Simulation summary

* orthorhombic Cs2Na2PoTe (space group Imma): optB86b-vdW (remark: doubtful: it includes the strain energy of another functional's geometry) enthalpy of formation -1.01 eV/atom
* monoclinic Mo3S3SeTe2 (space group Cm): rVV10 directionally averaged hole effective mass (harmonic mean) 1.029 mₑ